Within LDA, Ag substituting for Au in L10 AuCu (space group P4/mmm) (25% Ag) is found to have a density of states within about 0.4 eV of the Fermi energy of 0.291 states/eV per atom.

Within HSE12, Lu substituting for Y (site 2 of 2) in SrY4Se5 (space group R-3m) (6.25% Lu) is found to have a density of states within about 0.4 eV of the Fermi energy of 0.322 states/eV per atom.